Simulation summary

With PBEsol, we obtain for VThB$_4$ (space group Pbam) an atomic volume of 10.7 Å3/atom. With r2SCAN+rVV10, we obtain for GaAsCl (space group P-3m1) an average electron effective mass of 0.17 m0. Calculations on CuPt$_2$Li (space group R-3m) with PBEsol yield a smallest principal value of the phonon-limited resistivity tensor at room temperature of 3.39 μΩ cm, a ρ$_{max}$/ρ$_{min}$ over crystal directions of 4.51, a ρ$_{ph}$(77 K) from Ziman's resistivity formula of 0.75 μΩ cm, a temperature coefficient of the phonon-limited resistivity at room temperature of 0.36 % per K, an electron momentum relaxation time at room temperature (Drude model) of 24.3 fs and a Drude plasma frequency ω$_p$ from PBEsol of 6.63 eV. Calculations on KIrTe2 (space group P-3m1) with r²SCAN yield a net magnetization of 0.00 μB per atom.